Computed values

1. chalcopyrite GaCuTe₂ (space group I4̄2d): HSEsol magnetization M 0.0 μB per atom
2. orthorhombic Li₂SiS₃ (space group Cmc2₁): r2SCAN+rVV10 magnetization M 0.0 μB per atom
3. monoclinic Sr₃LaC₂N₄F₅ (space group Cm): r2SCAN magnetization M 0.0 μB per atom
4. monoclinic Ga₃CoSc₃ (space group C2/m): r2SCAN magnetization M 0.0 μB per atom
5. triclinic ReZn₃Hg₈Te₁₂ (space group P1): r2SCAN+rVV10 (remark: the magnetic order is undecided) magnetization M 0.0 μB per atom
6. cubic RhH (space group Fm3̄m): r2SCAN magnetization M 0.4 μB per atom
7. monoclinic V₈SrO₁₈ (space group P2/c): r2SCAN+U (remark: the magnetic order is undecided) magnetization M 0.0 μB per atom
8. CuMg9O10 (space group C2/m): r2SCAN+U+rVV10 magnetization M 0.0 μB per atom